Calculated properties

Formula; Case; Functional; Remark; Nb 3d5/2 CLS relative to Nb coordinated to 5 Cl in an isolated NbCl₅ molecule [eV]; Screening contribution to the Nb 3d5/2 binding energy shift with respect to Nb bound to 5 Cl atoms in gaseous NbCl₅ [eV]
am-HfO₂ with a surface OH concentration of 6.7 per nm²; Nb atom (bonded to 5 Cl, and to O of the surface) of intact adsorbed NbCl5, adsorbed at a surface density of 0.84 × 10¹⁴ per cm²; r2SCAN ΔSCF on r2SCAN+rVV10 geometries; "not checked against measurements; one small patch, and a learned potential made the glass; a bond of the surface opens; less sure, as electrons probably drifted into a level that the hole pulls down; less sure for a transition metal in a compound"; -2.68; -1.00